First-principles data

## BH₃ on (CH₃)₃CN/Mo(110) at a precoverage of 2.9 (CH₃)₃CN/nm², in-plane cell area 1.75 nm²
rev-vdW-DF2 results
d_min(B–Mo), adsorbate B to surface Mo: 2.28 Å
d_min(H–Mo), adsorbate H to surface Mo: 1.99 Å
r_max(B–H), adsorbate-internal bonds: 1.28 Å